Simulation summary

GGA-PBE run on PdSn4 (space group No. 68) finished: density of states N(E) averaged over approximately E_F ± 0.2 eV = 0.340 states/eV per atom